When half-Heusler HfIrSb (F-43m) is calculated with r2SCAN+rVV10, the calculated direct gap Eg^dir is 1.40 eV.

We ran Slack's formula on r2SCAN's elastic constants on KAsH2 (#5) and found that its κ_lat at 300 K from Slack's equation is 1.6 W/(m·K).